Calculated properties

| Crystal | Case | Method | Remark | Isotropic ²⁹Si hyperfine coupling a [MHz] | Axial ²⁹Si hyperfine coupling b (A∥ = a + 2b) [MHz] |
|---|---|---|---|---|---|
| 4H-SiC | technetium-on-silicon substitution, 4H polytype, charge +1, spin 1, on the quasi-cubic site of Si, about C3v symmetry, nucleus: Si with 4 C at 1.88 to 1.90 Å, 3.15 Å from the atom with the most spin, mean of 9 alike | DFT-HSE06 | the isotropic part lacks core polarization | -19.5 | -1.99 |